First-principles data

With HSE06, we obtain for N on O's site near the interface of amorphous Al2O3 on amorphous InGa3Zn2O8 (0.7 Å into the amorphous Al2O3 from interface 1, at a site bonded to 3 Al) (remark: one site in one model; includes a wider rearrangement of the stack; not converged with the cell's size; an unsure charge correction; this method missed its lab check; includes rebonding) a charge transition level above the a-InGa3Zn2O8 VBM for +5 → +4, at the fixed geometry of the initial charge state of 3.32 eV, an E_relax after vertical transition (+5 → +4) of 1.89 eV and a ΔQ (+5/+4) of 5.2 amu^½ Å.